DFT results

ordered In₀.₅Al₀.₅As₀.₂₅Sb₀.₇₅ [No. 1], (010) surface plane, film thickness 4.4 Å
functional: optPBE-vdW
remark: doubtful: it includes the strain energy of another functional's geometry
surface energy: 0.46 J/m2

zinc arsenide ZnAs₂ [No. 96], (001) surface plane, film thickness 9.7 Å
functional: HSE
surface energy: 0.38 J/m2

intermetallic SrMgPd₂ [No. 166], (112̄0) surface plane, film thickness 13.5 Å
functional: BEEF-vdW
remark: doubtful: it includes the strain energy of another functional's geometry
surface energy: 0.83 J/m2

magnesium yttrium nitride MgY₃N [No. 167], (101̄0) surface plane, film thickness 3.9 Å
functional: BEEF-vdW
remark: doubtful: it includes the strain energy of another functional's geometry
surface energy: 1.10 J/m2

hafnium copper silicide HfCu₂Si₂ [No. 139], (100) surface plane, film thickness 7.4 Å
functional: PET-MAD-S 1.6 (machine-learned potential)
surface energy: 1.92 J/m2

lanthanum rhodium germanide LaRhGe [No. 12], (001) surface plane, film thickness 5.2 Å
functional: GGA-PBEsol
surface energy: 0.87 J/m2

SrNi4P2 [P42/mnm], (001) surface, 7.0 Å film
functional: PET-OMat-S (machine-learned potential)
surface energy: 1.30 J/m2

Ag₂BaSiSe₂Te₂ [No. 42], (110) surface plane, film thickness 3.6 Å
functional: PBEsol+SOC
remark: doubtful: it includes the strain energy of another functional's geometry
surface energy: 0.26 J/m2

zircon-type CrPrO₄, (110) surface plane, film thickness 5.1 Å
functional: GGA-PBEsol
surface energy: 0.66 J/m2

intermetallic ScIrSn [No. 189], (101̄0) surface plane, film thickness 19.5 Å
functional: HSE
remark: doubtful: it includes the strain energy of another functional's geometry
surface energy: 1.65 J/m2

intermetallic Zr₂Ni₂In [No. 65], (110) surface plane, film thickness 3.8 Å
functional: r2SCAN+rVV10
surface energy: 2.20 J/m2

intermetallic Pt₂NiAg [No. 166], (112̄0) surface plane, film thickness 4.1 Å
functional: r²SCAN
surface energy: 1.85 J/m2

dysprosium iron silicide DyFe₄Si₂ [No. 136], (100) surface plane, film thickness 3.5 Å
functional: GGA-PBEsol
surface energy: 2.45 J/m2

K2PtH4 [P42/mnm], (100) surface, 13.9 Å film
functional: TM
remark: doubtful: it includes the strain energy of another functional's geometry
surface energy: 0.27 J/m2

silver manganese bromide AgMnBr₃ [No. 12], (010) surface plane, film thickness 12.2 Å
functional: MACE-MPA-0 (machine-learned potential)
surface energy: 0.08 J/m2

BaSrNCl [R3m], (11-20) surface, 11.8 Å film
functional: PET-OMAD-S (machine-learned potential)
surface energy: 0.56 J/m2

MgHg2ZnTe4 [R3m], (11-20) surface, 6.8 Å film
functional: HSE
surface energy: 0.22 J/m2

intermetallic Hf₂Rh₂In [No. 127], (100) surface plane, film thickness 3.8 Å
functional: SevenNet-l3i5 (machine-learned potential)
surface energy: 1.32 J/m2

magnesium lead sulfide Mg₂PbS₃ [No. 164], (112̄0) surface plane, film thickness 3.8 Å
functional: WC
remark: doubtful: it includes the strain energy of another functional's geometry
surface energy: 0.55 J/m2

intermetallic Ir₄Ni₅ [No. 139], (110) surface plane, film thickness 11.0 Å
functional: PET-OMat-S (machine-learned potential)
surface energy: 2.50 J/m2

intermetallic ScCuIn [No. 189], (101̄0) surface plane, film thickness 6.3 Å
functional: r2SCAN+SOC
remark: doubtful: it includes the strain energy of another functional's geometry
surface energy: 1.58 J/m2

zirconium indium antimonide ZrInSb₂ [No. 38], (010) surface plane, film thickness 4.0 Å
functional: GGA-PBEsol
surface energy: 0.89 J/m2

ordered In₀.₆Ga₀.₄P [No. 5], (100) surface plane, film thickness 18.0 Å
functional: PET-OMat-S+D3(BJ) (machine-learned potential)
surface energy: 1.20 J/m2

ordered Sr₀.₅Ca₁.₅Ge [No. 26], (010) surface plane, film thickness 9.0 Å
functional: r²SCAN
surface energy: 0.66 J/m2

copper manganese bismuth selenide CuMnBiSe₃ [No. 11], (001) surface plane, film thickness 16.5 Å
functional: r2SCAN+rVV10
remark: not the ground state; doubtful: it includes the strain energy of another functional's geometry
surface energy: 0.65 J/m2

intermetallic Au₂InSn [No. 59], (100) surface plane, film thickness 4.2 Å
functional: r²SCAN
surface energy: 0.63 J/m2

intermetallic Ca₂Pd₂Bi [No. 15], (010) surface plane, film thickness 8.5 Å
functional: vdW-DF
remark: doubtful: it includes the strain energy of another functional's geometry
surface energy: 0.74 J/m2

potassium silver fluoride KAgF₅ [No. 12], (100) surface plane, film thickness 4.2 Å
functional: r2SCAN+D3(BJ)
surface energy: 0.19 J/m2

CaAg3Ga3 [P21/m], (010) surface, 4.4 Å film
functional: GGA-PBEsol
surface energy: 0.88 J/m2

Mo₂Ta₂CN [No. 164], (101̄0) surface plane, film thickness 13.4 Å
functional: MACE-MPA-0 (machine-learned potential)
surface energy: 2.52 J/m2

ordered MgSe₀.₅Te₀.₅ [No. 166], (112̄0) surface plane, film thickness 8.0 Å
functional: HSE
surface energy: 0.51 J/m2

TaPt [Pmma], (110) surface, 9.5 Å film
functional: HSE
remark: doubtful: it includes the strain energy of another functional's geometry
surface energy: 2.59 J/m2